DFT results

interstitial O near the interface of amorphous SiO2 on amorphous InGaZnO4, 3.7 Å into the amorphous InGaZnO4 from interface 1, bonded to 1 O at charge +2, bonded to 2 Ga + 1 In at charge -2 by HISS (remark: one site in one model; includes a wider rearrangement of the stack; the defect moves or rebonds away from this site; not converged with the cell's size; its depth differs with its charge; the same calculation in HSE06 missed its lab check) => transition level above valence band of amorphous InGaZnO4 (+2/0) 2.02 eV, transition level above valence band of amorphous InGaZnO4 (0/-2) 2.48 eV
interstitial O near the interface of amorphous HfO2 on amorphous InGaZnO4, 1.1 Å into the amorphous InGaZnO4 from interface 1, bonded to 1 Hf + 1 O + 1 Zn at charge +2, bonded to 2 In + 1 Zn at charge -2 by r2SCAN meta-GGA (remark: one site in one model; the glass itself may hold the carrier; includes a wider rearrangement of the stack; the defect moves or rebonds away from this site; not converged with the cell's size; the same calculation in HSE06 missed its lab check) => transition level above valence band of amorphous InGaZnO4 (+2/-1) 0.41 eV, transition level above valence band of amorphous InGaZnO4 (-1/-2) 0.79 eV
substitutional C on an O site with added H near the amorphous Al2O3/amorphous InGaZnO4 interface, distance from interface 2 into the amorphous InGaZnO4: 0.1 Å by HSE06 hybrid DFT (remark: one site in one model; one charge is only metastable; the glass itself may hold the carrier; the passivant doesn't stay bonded at the defect; its depth differs with its charge; this method missed its lab check) => transition level above valence band of amorphous InGaZnO4 (+1/0) 3.04 eV